wurtzite GaN (P63mc), B on Ga's site next to Mn on Ga's site, charge -1, spin 5/2, about C1 symmetry, nucleus: Ga with 4 N at 1.90 to 1.96 Å, 3.24 Å from the atom with the most spin; DD-PBE0 on HSE06 geometries; e²qQ/h for ⁶⁹Ga -12.9 MHz; Voronoi atomic spin population ρ 0.010 electrons
beta-Ga2O3, Ge_Ga-Ti_Ga pair, charge +1, spin 1/2, on the Ga site with 4 O at a mean 1.84 Å and the Ga site with 6 O at a mean 2.00 Å, about C1 symmetry, nucleus: Ga with 4 O at 1.82 to 1.88 Å, 3.32 Å from the atom with the most spin; PBEsol on HSE06 geometries; e²qQ/h for ⁶⁹Ga 23.6 MHz; Voronoi atomic spin population ρ 0.003 electrons
InGaZnO4 (P2/m), Hf on In's site next to Zn on Ga's site, Ga and Zn ordered in rows, charge +1, spin 1/2, on the In site with 6 O at a mean 2.19 Å, about Cs symmetry, nucleus: Ga with 5 O at 1.88 to 1.99 Å, 1.94 Å from the atom with the most spin; DFT-HSE06; e²qQ/h for ⁶⁹Ga 24.1 MHz; nuclear quadrupole coupling asymmetry η 0.19; Voronoi atomic spin population ρ -0.011 electrons; site-projected net spin of s character (PAW sphere) -0.004 electrons; p-orbital spin population in the atom's PAW sphere -0.009 electrons; d-orbital spin population in the atom's PAW sphere -0.001 electrons
4H-SiC (#186), C_Si-Ga_Si pair, 4H polytype, charge 0, spin 1/2, on the hexagonal site of Si and the quasi-cubic site of Si, about Cs symmetry, nucleus: Ga with 4 C at 1.97 to 2.20 Å, part of the defect, 2.2 Å from the atom with the most spin; DFT-HSE06; e²qQ/h for ⁶⁹Ga 58.7 MHz; nuclear quadrupole coupling asymmetry η 0.00; Voronoi atomic spin population ρ 0.054 electrons; site-projected net spin of s character (PAW sphere) -0.008 electrons; p-orbital spin population in the atom's PAW sphere 0.048 electrons; d-orbital spin population in the atom's PAW sphere 0.017 electrons